Within r²SCAN, the rhombohedral Be3CoTi4(01-15) surface (R-3m) is found to have a γ_surf of 2.4 J m⁻².

Within r²SCAN, the monoclinic CrSi11O25(100) surface (P2) (no spin) (remark: may be polar) is found to have a γ_surf of 1.3 J m⁻².